Calculated properties

## tungsten difluoride dioxide, two-dimensional crystal
HISS results
remark: doubtful
calculated widest gap near the Fermi level: 2.323 eV

## ordered In0.2Al0.8As0.6Sb0.4 in Cm, (010) surface, 6.3 Å thick
DFT (r2SCAN) results
ionization energy: 5.39 eV

## Sn2Ge7C3 in Cm, V_Ge⁰ (site 2 of 7), supercell size: 48 atoms
r2SCAN+SOC results
density of states within about 0.4 eV of the Fermi level: 0.145 states/eV per atom

## nickel(II) orthosilicate spinel
hybrid DFT (HSE06) results
calculated band gap: 4.62 eV

## orthorhombic magnesium metasilicate perovskite, As_O (4-fold site), 1-in-24 replacement
MN15-L results
calculated gap between filled and empty levels: 2.124 eV

## NbNiAl2 in I-4m2
PET-OMat-S (machine-learned potential) results
volume: 14.8 Å³ per atom

## Ga3In2N3As2 in Cm, (010) surface, 3.6 Å thick
hybrid DFT (HSE06) results
calculated smallest direct gap: 2.656 eV

## Sn4Ir4In2Ba in I-42m, (100) surface, 10.6 Å thick
DFT (LDA) results
work function: 4.14 eV

## RhClI2, Te_I in a sheet, 1-in-16 replacement
DFT (LDA) results
remark: doubtful: it includes the strain energy of another functional's geometry
substitution energy: 1.32 eV

## BiTlRbCs in Imm2
DFT (r2SCAN) results
lattice constant a: 4.804 Å
lattice constant b: 6.359 Å
lattice constant c: 11.89 Å
density: 5.776 g/cm³
mean distance to the nearest neighbour: 3.483 Å
shortest distance between two atoms: 3.080 Å

## Tl6Sr3As4P2 in P-1
DFT (r2SCAN) results
energy of mixing from SrTl2As2 and SrTl2P2 in the R-3m structure: 1.843 meV/atom

## TiNiAl2 in P3m1
PBEsol+U results
density of states within about 0.4 eV of the Fermi level: 0.626 states/eV per atom

## CoRu3WSi5 in P4mm, (110) surface, 8.2 Å thick
DFT (r2SCAN) results
surface energy: 1.45 J/m²

## MnCaOS in Cmc2_1, (100) surface, 7.5 Å thick
DFT (r2SCAN) results
remark: not the ground state; doubtful: the cells may differ in a second way, such as a distortion that only some of them made, so their differences needn't come from the stated change
electron affinity: 2.29 eV

## GaCuV2 in P2_1/m, (001) surface, 8.3 Å thick
vdW-DF3-opt1 results
remark: doubtful: it includes the strain energy of another functional's geometry
surface energy: 1.35 J/m²

## AuGaTe2 in Ibam
PET-OMAD-S+D3(BJ) (machine-learned potential) results
remark: doubtful: it relaxed to a cell whose proportions differ from the given one's by over 8%
shear modulus (Hill average): 21.40 GPa
Young's modulus (Hill average): 54.30 GPa
Poisson's ratio (Hill average): 0.269